DFT results

According to HSE06 on r²SCAN geometries, interstitial Na at the Lomer edge dislocation in Si (Fd-3m) (Burgers vector 1/2⟨110⟩, line along ⟨110⟩, glide plane (001), core structure: 5/7 ring, one defect per 15.4 Å of line) (remark: the same calculation in r2SCAN missed its lab check; the crystal between the cell's cores is strongly sheared) has a segregation energy to the dislocation with E<sub>F</sub> at VBM + 0.23 eV, sign chosen so that positive means attraction of 1.63 eV and a segregation energy to the dislocation with E<sub>F</sub> at VBM + 0.93 eV, sign chosen so that positive means attraction of 1.63 eV.

At the HSE06 on r²SCAN geometries level, W_Si substitutional defect in the Si core of a pure-edge Lomer dislocation in SiC (No. 216) (Burgers vector 1/2⟨110⟩, line along ⟨110⟩, glide plane (001), core structure: 5/7 ring, one defect per 12.3 Å of line) (remark: the same calculation in r2SCAN missed its lab check in Si; the crystal between the cell's cores is strongly sheared) shows a defect–dislocation binding energy at midgap E<sub>F</sub>, q = +2 at the core and q = +1 in the bulk, positive for attraction of 1.38 eV, a binding energy to the dislocation in charge state +2 (positive = attractive) of 1.40 eV, a binding energy to the dislocation in charge state +1 (positive = attractive) of 1.37 eV and a binding energy to the dislocation in charge state 0 (positive = attractive) of 1.54 eV.